Calculated properties

ωB97M-V//ωB97X-D3(BJ) gives the gas-phase GaH₂F···AlH₃ adduct formed prior to ligand exchange to GaH₃ and AlH₂F (multiplicity = 1) (remark: not checked against measurements) a H_rel (298 K, separated reactants as zero) of -98.2 kJ mol⁻¹.
r2SCAN predicts that a Zn atom (bonded to 4 O; 3.94 Å from the defect) at an O vacancy holding one H (charge +1; as H on metal; the missing O was bonded to 1 Ga and 3 Zn; nearest metals Zn at 1.7 Å, Zn at 2.1 Å, Zn at 2.2 Å, Ga at 3.0 Å and Zn at 3.4 Å) in amorphous gallium zinc oxide with an atomic Ga:Zn ratio of 1:5 (remark: not checked against measurements; a learned potential made the glass; without the cell's charged background, about 0.2 eV higher per unit of positive charge; with the core hole its sign may differ) has a Zn 1s binding energy shift without final-state effects, relative to the Zn average in the defect-free film of 0.05 eV and a Zn 1s BE shift (initial state only, same atom, defective minus pristine) of -0.10 eV.
ωB97M-V//ωB97X-D3(BJ) gives the gas-phase oxidative addition Rh(C2H4)2(acac) + Si2H6 → Rh(C2H4)2(SiH3)2(acac) (acac: acetylacetonate) an Eckart transmission coefficient for the highest-energy transition state at 100 °C of 1, an Eckart transmission coefficient for the highest-energy transition state at 200 °C of 1, an Eckart transmission coefficient for the highest-energy transition state at 300 °C of 1 and an Eckart transmission coefficient for the highest-energy transition state at 400 °C of 1.
rev-vdW-DF2 predicts that the band of the N-C stretch of CH3 bonded to N (mixed with the N-C stretch of CH2 bonded to C and N; the higher in wavenumber of 2 such; one mode per cell) at the reacting site after the step O-H* + Hf(NEtMe)4 → O-Hf(NEtMe)3* + HNEtMe on (101) surface of α-cristobalite SiO₂ with 4.9 Q³ silanols/nm² (lateral cell size 1.6 nm²) (remark: the product may have lower forms) has an average length of the stretching bonds of 1.455 angstrom.
PBEsol predicts that Ir_2 cluster on the clean m-ZrO₂(1̄11) surface (lowest-energy geometry found, no chemical reaction with the support) (remark: the same calculation in r2SCAN+rVV10 missed its lab check; rests on an intact structure that is metastable against reacting with the surface) has an Eb/n relative to isolated adatoms (positive = attractive) of 1.08 eV, a binding energy of one atom to the rest of the adsorbed cluster, relative to an isolated adatom (positive if bound) of 2.16 eV, an E_f/atom, referenced to the bulk metal of 3.50 eV and a per-atom atomisation energy of the adsorbed cluster into gas-phase atoms, leaving the clean slab of 4.87 eV.
r2SCAN ΔSCF predicts that an O atom (of a hydroxyl; neighbours Zn at 2.01 Å (which has 4 O), In at 2.16 Å (5 O); H at 0.966 Å; 0.97 Å from the defect) at interstitial H (charge -1; as a hydroxyl; nearest metals Zn at 2.7 Å, In at 2.7 Å, In at 3.1 Å, Zn at 3.2 Å and Ga at 3.3 Å) in amorphous 1:4:1 indium-gallium-zinc oxide (remark: a learned potential made the glass; metals trap two of the electrons, and in HSE06 such forms are almost never as stable as charge +1; without the cell's charged background, about 0.2 eV higher per unit of positive charge) has an oxygen 1s core-level binding energy minus its mean value in the film without defects of 0.54 eV.
r2SCAN+rVV10 gives the reaction Nb-O + HF → Nb-F + H-O of one molecule with one Nb-O bond in glassy Nb₂O₅ (one representative bond, d(Nb–O) = 1.9 Å, forming ∠Nb–O–Nb = 106° and 131°, attacked Nb bound to 6 O, leaving O to 3 Nb) (remark: not checked against measurements; a learned potential made the glass; other bonds change too; the search is unsure in glasses with a metal) an energy of the pre-reaction complex relative to the gas-phase molecule and the bare glass of -0.50 eV.
LAK on r2SCAN geometries predicts that an O atom (bonded to 3 In and 1 Zn; 3.89 Å from the defect) at an O vacancy with one H 2.7 Å away (charge -1; as H on metal; the missing O was bonded to 1 In and 3 Zn; the metals nearest to the vacant site are Zn at 1.6 Å, Zn at 1.8 Å, In at 2.0 Å, Zn at 2.2 Å and Zn at 3.1 Å) in amorphous In-Ga-Zn oxide (In:Ga:Zn = 5:1:6) (remark: such values missed their lab check; a learned potential made the glass; it may ionize in a larger cell; metals trap two of the electrons, and in HSE06 such forms are almost never as stable as charge +1) has a ¹⁷O quadrupole coupling constant (C_Q) of -1.66 MHz.
ωB97M-V//ωB97X-D3(BJ) predicts that the gas-phase protolysis Nb(CH3)3Cl2 + CH3OH → Nb(CH3O)(CH3)3Cl + HCl (remark: this method missed its lab check on activation energies) has an activation enthalpy at 298 K relative to the separated reactants on the singlet surface of 16.5 kJ mol⁻¹.
PBEsol ΔSCF on r2SCAN+rVV10 geometries gives a Co atom (bonded to 4 C and Co) of intact adsorbed dicobalt hexacarbonyl tert-butylacetylene on bare β-Si3N4(0001) (coverage 0.67 per nm²) (remark: its lab check passed, but had no case like this; the surface is metastable, as it has a lower form; partly dissociated, with a bond stretched by over 18%; its calibration, in a metal, may not carry over; at best metastable, as a reacted form is lower; a bond of the surface opens; less sure for a transition metal in a compound) a Co 2p3/2 binding energy (referenced to the vacuum level of the adsorbate-free surface, calibrated to one measured line) of 785.99 eV.
HSE06-D3(BJ)//r2SCAN+rVV10 predicts that the reaction Mn(CNCH3)* + CNCH3(g) → Mn(CNCH3)2* at a top Mn atom (originally bonded to 5 Cl) on MnCl₂ (101̄4) surface (lateral cell area of 1.58 nm²) (remark: not checked against measurements; a state may be metastable) has a reaction energy of the ligand's uptake of -0.58 eV.
r2SCAN+rVV10 predicts that layered hexagonal phase of AlN containing magnesium at 8.33% and zirconium at 8.33% of the cation sites, constrained to stay flat (film constrained in plane to the (0001) net of the wurtzite phase, equibiaxial strain 0%, alloy modeled by one Al₄₀Mg₄Zr₄N₄₈ SQS) has an effective number of nearest neighbors of Al of 3.5, a mean bond length of aluminum atoms of 1.836 angstrom, an effective number of nearest neighbors of Mg of 4.1, a mean bond length of magnesium atoms of 1.990 angstrom, an effective number of nearest neighbors of Zr of 4.2 and a mean bond length of zirconium atoms of 2.024 angstrom.